Computed values

Formula  Symmetry  Case  Method  Remark  Defect formation energy [eV]
HfTa3V8  P3m1, trigonal  neutral vanadium-on-Ta antisite (next to 1 Hf, 3 Ta and 12 V), relative to the pure elements, supercell of 36 atoms  SevenNet-l3i5 (machine-learned potential)  -  0.92
In4S3Te  Pm, monoclinic  neutral In vacancy defect (site 1 of 4), relative to the pure elements, supercell of 32 atoms  r2SCAN meta-GGA  -  3.44
AsGa5InP5  Cm, monoclinic  neutral P vacancy defect (site 1 of 5), relative to the pure elements, supercell of 36 atoms  r2SCAN meta-GGA  -  1.98
Al3Ca2Ir2  C2/m, monoclinic  neutral Ca vacancy defect, relative to the pure elements, supercell of 28 atoms  r²SCAN+SOC  -  2.92
GePt2Si  Pmc2_1, orthorhombic  neutral Pt vacancy defect (site 2 of 4), relative to the pure elements, supercell of 32 atoms  HSE06 hybrid DFT  doubtful: it includes the strain energy of another functional's geometry  1.84
AgAlAuY  F-43m, cubic  neutral Au-on-Al antisite, relative to the pure elements, supercell of 32 atoms  r2SCAN meta-GGA  -  0.05
MoPt5  P-62m, hexagonal  neutral Pt vacancy defect (next to 3 Mo and 9 Pt), 36-atom host supercell, Pt-rich regime  r²SCAN+SOC  doubtful: it includes the strain energy of another functional's geometry  1.28
Pb4S3Se  Pmmm, orthorhombic  neutral S-on-Se antisite, relative to the pure elements, supercell of 32 atoms  HSE06 hybrid DFT  doubtful: it includes the strain energy of another functional's geometry  0.01